Simulation summary

compound, symmetry, method, remark, formation energy referenced to the Fmmm phases of Nb4Pt and Ta4Pt [meV/atom]
Ta5Nb3Pt2, Amm2, rev-vdW-DF2, doubtful: it includes the strain energy of another functional's geometry, 1.797